{"formula": "Ti3ZnIn2", "sg": "P4/mmm, No. 123", "xc": "r²SCAN", "density of states within about 0.4 eV of the Fermi level [states/eV per atom]": 0.857, "highest zone-centre vibration of the computed cell [cm⁻¹]": 271.4}
{"formula": "NbMo5", "sg": "P2/m, No. 10", "xc": "GGA-PBEsol", "density of states within about 0.4 eV of the Fermi level [states/eV per atom]": 0.555}